{"formula": "InTe", "sg": "P-6m2", "case": "2D sheet, 2-layer", "xc": "PBE+D3(BJ)", "energy of cleavage [J/m²]": 0.3}
{"formula": "BiSbTe3", "sg": "R3m", "case": "2D sheet, 1-layer-thick film", "xc": "vdW-DF", "calculated direct gap Eg,dir [eV]": 1.109}
{"formula": "ScGaS3", "sg": "P3m1", "case": "sheet, 1 layer", "xc": "LDA", "remark": "doubtful", "electron affinity (EA) [eV]": 6.2}
{"formula": "CsLiCrO4", "sg": "F-43m", "xc": "GGA-PBE", "volume [Å3/atom]": 20}
{"formula": "ilmenite-type MgGeO3", "sg": "R-3", "case": "(0001) surface, 9.2 Å film", "xc": "r²SCAN", "remark": "doubtful: it includes the strain energy of another functional's geometry", "E_surf [J/m²]": 1.1}
{"formula": "CrB", "case": "slab model of the (001) surface, approximately 9 Å thick", "xc": "optB86b-vdW", "workfunction [eV]": 5.0}
{"formula": "ordered Hf0.4Zr0.4Ti0.2N", "sg": "R-3m", "case": "B(N) (next to 3 Hf and 3 Zr), 6.67% B doping", "xc": "rVV10", "D(E) averaged from about 0.4 eV below to about 0.4 eV above EF [states/eV per atom]": 0.331}
{"formula": "ordered MoSe1.5Te0.5", "sg": "Cm", "case": "2D sheet, 1-layer-thick film", "xc": "LDA", "remark": "doubtful", "electron affinity (EA) [eV]": 3.7}
{"formula": "CoCu", "sg": "P4/mmm", "xc": "GGA-PBE", "magnetization M [μB/atom]": 0.8}
{"formula": "ScNbC2", "sg": "R-3m", "xc": "SevenNet-l3i5 (machine-learned potential)", "compression modulus [GPa]": 206}
{"formula": "ordered Ge0.5Si0.5C", "sg": "P3m1", "case": "ε_biaxial = -1%, strain plane (0001)", "xc": "GFN1-xTB (tight binding)", "calculated largest spacing between adjacent energy levels near the Fermi level [eV]": 2.301, "calculated ε(lowest unoccupied) − ε(highest occupied) [eV]": 2.301}
{"formula": "YGaAl2O6", "sg": "R3", "xc": "MACE-MPA-0 (machine-learned potential)", "VRH shear modulus G [GPa]": 80.66, "VRH Young's modulus [GPa]": 209.5, "maximum zone-centre phonon frequency ω_max of the modelled cell [1/cm]": 699.2, "mixing energy relative to GaAlO3 and YAlO3 in the R32 structure [meV/atom]": -3.347, "ν (Hill average)": 0.298, "longitudinal sound velocity vl (polycrystalline) [km/s]": 7.520}
{"formula": "SrRu2As2(100) surface", "sg": "I4/mmm", "case": "6.2 Å thick layer", "xc": "PET-OMat-S (machine-learned potential)", "E_surf [J/m²]": 1.3}
{"formula": "In3Al2P3As2", "sg": "R3m", "case": "(11-20) surface, 6.2 Å film", "xc": "GGA-PBE", "average nearest-neighbor distance ⟨dNN⟩ [Å]": 2.481, "vertical distance between the film's topmost and bottommost nuclei [Å]": 4.976, "shortest interatomic distance [Å]": 2.332}
{"formula": "ThPt3", "sg": "P63/mmc", "xc": "MACE-MPA-0 (machine-learned potential)", "VRH shear modulus G [GPa]": 55.27, "VRH Young's modulus [GPa]": 150.2, "elastic tensor component C11 [GPa]": 285.1, "elastic tensor component C12 [GPa]": 155.9, "elastic tensor component C13 [GPa]": 128.2, "elastic tensor component C33 [GPa]": 223.3}
{"formula": "ordered Ge0.5SiSn0.5C", "sg": "I-4m2", "xc": "GGA-PBE", "lattice parameter along the a axis [Å]": 3.516, "cell length c [Å]": 15.34, "crystal density [g/cc]": 4.755, "average nearest-neighbor distance ⟨dNN⟩ [Å]": 2.096, "shortest interatomic distance [Å]": 2.010}
{"formula": "Li2CdSiO4", "sg": "C2/m", "case": "neutral O vacancy (5-fold site), under -2.4% of biaxial strain in the (001) plane (on the ordered crystal's own axes), 24-atom cell", "xc": "revTPSS", "calculated largest spacing between adjacent energy levels near the Fermi level [eV]": 1.332, "calculated ε(lowest unoccupied) − ε(highest occupied) [eV]": 1.332}
{"formula": "ordered Sn0.75Ge0.25", "sg": "P-4m2", "case": "Sn(i) (q = 0), 32-atom supercell at -1.6% (001) epitaxial strain", "xc": "GGA-PBE", "D(E) averaged from about 0.4 eV below to about 0.4 eV above EF [states/eV per atom]": 0.240}
{"formula": "TiVO4", "sg": "I-4m2", "xc": "GGA-PBE", "magnetization M [μB/atom]": 0.2}
{"formula": "TaMo3", "sg": "Fm-3m", "xc": "GGA-PBE", "formation energy [eV/atom]": -0.1}
{"formula": "scheelite-type AgReO4", "case": "V(Ag) (q = 0), 48-site supercell, all Δμ = 0 relative to the elemental phases", "xc": "r²SCAN", "formation energy E_f [eV]": 1.9}
{"formula": "beta-MoSi2(0001) surface", "sg": "P6222", "case": "10.9 Å thick layer", "xc": "GGA-PBE", "E_surf [J/m²]": 2.0}
{"formula": "CdSnAs2", "sg": "R-3m", "case": "(11-20) surface, 4.0 Å film", "experimental value": "CdSnAs2 (I-42d): electron affinity 4.9 eV", "xc": "r²SCAN", "electron affinity (EA) [eV]": 3.9}
{"formula": "B2 CoAl(110) surface", "case": "12.0 Å thick layer", "xc": "PET-OMat-S (machine-learned potential)", "E_surf [J/m²]": 2.1}
{"formula": "W3S4Se2", "sg": "Cm", "case": "2D sheet, 4-layer", "xc": "LDA", "calculated energy gap [eV]": 0.6}
{"formula": "PtPdGe2(100) surface", "sg": "Pmn21", "case": "7.3 Å thick layer", "xc": "GGA-PBEsol", "E_surf [J/m²]": 1.4}
{"formula": "LiAg(001) surface", "sg": "I41/amd", "case": "9.1 Å thick layer", "xc": "PBEsol+D3", "remark": "doubtful", "D(E) averaged from about 0.2 eV below to about 0.2 eV above EF [states/eV per atom]": 0.272}
{"formula": "Ti2CN(10-10) surface", "sg": "R-3m", "case": "4.4 Å thick layer", "xc": "GGA-PBE", "E_surf [J/m²]": 3.7}
{"formula": "LaCuSbO", "sg": "P4/nmm", "case": "(100) surface, 4.1 Å film", "xc": "GGA-PBE", "workfunction [eV]": 4.4}
{"formula": "InBPAs", "sg": "P3m1", "xc": "MS2", "D(E) averaged from about 0.4 eV below to about 0.4 eV above EF [states/eV per atom]": 0.048}
{"formula": "ordered Mg0.5Zn0.5Se", "sg": "P3m1", "case": "As(Se) (next to 1 Mg and 3 Zn), -0.8% biaxial strain in the (0001) plane, 1/18 doping", "xc": "GGA-PBEsol", "energy of substitution [eV]": 2.3}
{"formula": "CsTl3Sn2Cl12", "sg": "P-4m2", "xc": "r2SCAN+rVV10", "remark": "doubtful", "directionally averaged hole effective mass (harmonic mean) [m0]": 1.440}